Simulation summary

r2SCAN run on AuGdSi (space group #187) finished: theoretical band gap = 0.00 eV
HSE06 run on SnPb4TeS4 (space group #160) finished: theoretical band gap = 0.63 eV